DFT results

We ran DFT-PBEsol on langasite-type Ca3Ga3Si2TaO14 (remark: doubtful) and found that its hole effective mass mh* harmonically averaged over directions is 3.455 mₑ.